{"formula": "WZnO4(011) surface", "sg": "P2/c", "case": "outermost layer O, subsurface Zn, from the bulk band edges", "xc": "HSE06 hybrid DFT", "CBM depth below vacuum [eV]": 3.4}
{"formula": "Ba3Cu3Sc4O12", "sg": "I4/mcm", "case": "(100) surface, ending in 2 O over Cu, from the bulk band edges", "xc": "r2SCAN meta-GGA", "CBM depth below vacuum [eV]": 4.5}
{"formula": "alpha-Gd2Si2O7(01-1) surface", "case": "outermost layer O, subsurface O and GdO, from the bulk band edges", "xc": "r2SCAN meta-GGA", "CBM depth below vacuum [eV]": 2.2}
{"formula": "K3O3N(310) surface", "sg": "I4cm", "case": "outermost layer O, subsurface a half-occupied layer of N and K, from the bulk band edges", "xc": "r2SCAN meta-GGA", "CBM depth below vacuum [eV]": 2.3}
{"formula": "delafossite CuLaO2(11-20) surface", "sg": "R-3m", "case": "outermost layer CuLaO2, subsurface CuLaO2, from the bulk band edges", "xc": "HSE06 hybrid DFT", "CBM depth below vacuum [eV]": 0.9}
{"formula": "MnSmCsSe3(010) surface", "sg": "Cmcm", "case": "outermost layer Cs, subsurface 2 Se, from the bulk band edges", "xc": "r²SCAN+rVV10", "remark": "4f levels left out", "CBM depth below vacuum [eV]": 1.4}
{"formula": "NbCa7Si4O17F(010) surface", "sg": "Pc", "case": "outermost layer a half-occupied layer of O, subsurface O, 2 O (out of 3 O), a half-occupied layer of O and Si, from the bulk band edges", "xc": "HSE06 hybrid DFT", "CBM depth below vacuum [eV]": 3.4}
{"formula": "Ga2Ag2Se3S(20-1) surface", "sg": "C2", "case": "outermost layer Se, subsurface Ga, from the bulk band edges", "xc": "r2SCAN meta-GGA", "CBM depth below vacuum [eV]": 4.8}
{"formula": "ZrBaO3(101) surface", "sg": "Imma", "case": "outermost layer ZrO2, subsurface BaO, from the bulk band edges", "xc": "HSE06 hybrid DFT", "CBM depth below vacuum [eV]": 1.6}
{"formula": "C24H22Na2O12P4(010) surface", "sg": "P-1", "case": "outermost layer O, subsurface H, H, C (out of CO) and O, from the bulk band edges", "xc": "HSE06 hybrid DFT", "CBM depth below vacuum [eV]": 3.3}
{"formula": "TiNa2F6(10-10) surface", "sg": "P321", "case": "outermost layer F, subsurface F, from the bulk band edges", "xc": "HSE06 hybrid DFT", "CBM depth below vacuum [eV]": 3.9}
{"formula": "NbP2S8(101) surface", "sg": "P-4n2", "case": "outermost layer S (out of PS), subsurface P, from the bulk band edges", "xc": "r2SCAN meta-GGA", "CBM depth below vacuum [eV]": 4.0}
{"formula": "NiCsCl3(21-30) surface", "sg": "P63/mmc", "case": "outermost layer Cl, subsurface Cl, Cs and Cl, from the bulk band edges", "xc": "HSE06 hybrid DFT", "CBM depth below vacuum [eV]": 3.1}
{"formula": "BaGa2As2", "sg": "P21/c", "case": "(121) surface, ending in Ga over Ga and BaGaAs, from the bulk band edges", "xc": "HSE06 hybrid DFT", "CBM depth below vacuum [eV]": 2.4}
{"formula": "C9H7AgBF4N7(100) surface", "sg": "P21/m", "case": "outermost layer 2 H, subsurface 2 H, 2 C (out of C4N2), 2 C, 2 C, 3 N, 2 H, C2N2 (out of C4N2), F and F, from the bulk band edges", "xc": "HSE06 hybrid DFT", "CBM depth below vacuum [eV]": 2.3}
{"formula": "V2P4S13(001) surface", "sg": "P-1", "case": "outermost layer P, subsurface S and 2 S, from the bulk band edges", "xc": "r²SCAN+rVV10", "CBM depth below vacuum [eV]": 4.9}